| compound | space group | functional | volume [Å³ per atom] |
|---|---|---|---|
| TiCuSi | P4/nmm | LDA | 13 |
| LuAl3C3 (lutetium aluminum carbide) | R3m | r2SCAN | 12 |